DFT results

Formula	System	Functional	Remark	Result
an O vacancy with added 2 H near the interface of amorphous HfO2 on amorphous SiO2	5.5 Å into the amorphous HfO2 from interface 1	r2SCAN	one site in one model; a lower structure may be missing; not checked against measurements	total binding energy with respect to 2 isolated H atoms (positive = stable), with the charge state held at +2 5.71 eV; total binding energy with respect to 2 isolated H atoms (positive = stable), Fermi level at the middle of the a-HfO2 band gap 5.71 eV
complex of one oxygen vacancy and 2 hydrogen atoms near the interface of amorphous SiO2 with the β-Ga2O3(-201) substrate	1.0 Å into β-Ga2O3 from interface 1	HISS	one site in one model; not checked against measurements	total binding energy with respect to 2 isolated H atoms (positive = stable), with the charge state held at +1 5.88 eV; total binding energy with respect to 2 isolated H atoms (positive = stable), with the charge state held at 0 4.86 eV; binding energy (positive if bound) relative to 2 free H atoms (Fermi level at the CBM of β-Ga2O3) 4.86 eV
missing oxygen atom with 2 added hydrogen atoms near the GaN(0001)/Al2O3 interface	4.8 Å from the Ga-face GaN (0001) interface (interface 1) into the amorphous Al2O3	HSE06	one site in one model; not checked against measurements	total binding energy with respect to 2 isolated H atoms (positive = stable), with the charge state held at 0 4.58 eV; binding energy of 2 H atoms with respect to free atoms, positive for bound, Fermi level at the GaN conduction-band edge 4.58 eV
V_S + 2H defect close to the a-HfO2/1L-MoS2 interface	interface 1, 1.5 Å deep in the monolayer MoS2	r²SCAN+rVV10	one site in one model; a nearby site is lower; a lower state of another sort isn't counted; a broken-symmetry spin state; its depth differs with its charge; not checked against measurements	total binding energy with respect to 2 isolated H atoms (positive = stable), with the charge state held at -1 5.20 eV; binding energy (positive if bound) relative to 2 free H atoms (Fermi level at the CBM of monolayer MoS2) 5.55 eV
O-deficient site (V_O) with 2 H added, close to the a-Al2O3/a-SiO2 interface	5.2 Å from interface 1 on the amorphous Al2O3 side	HSE06	one site in one model; not checked against measurements	total binding energy with respect to 2 isolated H atoms (positive = stable), with the charge state held at 0 5.83 eV; E_bind(2 H) referenced to free atoms, positive for binding, at E_F = E_C of a-Al2O3 5.05 eV
Si vacancy with added 2 H near the interface of Si3N4 on Si(001)	at a depth of 1.2 Å in the Si from interface 1	r2SCAN	one site in one model; includes a wider rearrangement of the stack; its rebonding leaves an atom further out short of a bond; not checked against measurements	total binding energy with respect to 2 isolated H atoms (positive = stable), with the charge state held at 0 6.42 eV; binding energy vs. 2 free H atoms (bound if > 0), Fermi energy at the valence-band maximum of Si 6.42 eV
As vacancy decorated with 2 H near the interface of Al2O3 on an Ga-terminated GaAs(001) substrate	d = 1.7 Å into GaAs, measured from interface 1 (Al2O3 on the upper, cation-terminated (001) face of GaAs)	HISS	one site in one model; the defect moves or rebonds away from this site; not checked against measurements	total binding energy with respect to 2 isolated H atoms (positive = stable), with the charge state held at -2 5.74 eV; total binding energy with respect to 2 isolated H atoms (positive = stable), with the charge state held at -3 4.63 eV
Si vacancy with added 2 H near the interface of Si2N2O on Si(001)	at a depth of 3.5 Å in the Si from interface 1	HISS	one site in one model; a nearby site is lower; a lower state of another sort isn't counted; a broken-symmetry spin state; includes a wider rearrangement of the stack; not checked against measurements	dissociation energy into 2 free H atoms, Fermi level at the CBM of Si 6.80 eV
O vacancy with added 2 H near the interface of La-doped HfO2/SiO2 on Si(001)	0.2 Å into amorphous HfO2 from interface 2, the first SiO2/HfO2 interface	HSE06	one site in one model; includes a wider rearrangement of the stack; a lower structure may be missing; not checked against measurements	total binding energy with respect to 2 isolated H atoms (positive = stable), with the charge state held at +2 4.18 eV; energy to remove 2 H atoms to the free-atom limit, Fermi level at the Si midgap 4.18 eV; dissociation energy into 2 free H atoms, Fermi level at the CBM of Si 4.50 eV
O vacancy with added 2 H near the interface of SiO2 on the polar faces of 4H-SiC	2.6 Å into the amorphous SiO2 from interface 1, the Si face (0001) of 4H-SiC against SiO2	r2SCAN	one site in one model; includes a wider rearrangement of the stack; its rebonding leaves an atom further out short of a bond; not checked against measurements	total binding energy with respect to 2 isolated H atoms (positive = stable), with the charge state held at +2 6.00 eV; binding energy (positive if bound) relative to 2 free H atoms (Fermi level at the VBM of 4H-SiC) 6.00 eV